Q: What does LAK on r2SCAN geometries give for a Zn atom (bonded to 4 O; 3.12 Å from the defect) at an O vacancy (charge 0; the missing O was bonded to 1 Ga and 3 Zn; nearest metals Ga at 1.6 Å, Zn at 1.8 Å, Zn at 1.8 Å, Zn at 3.1 Å and Ga at 3.4 Å) in amorphous InGaZnO4 cooled from the melt at 3 K/ps (remark: such values missed their lab check; a learned potential made the glass)?
A: The ⁶⁷Zn NMR quadrupolar coupling parameter C_Q is -28.1 MHz.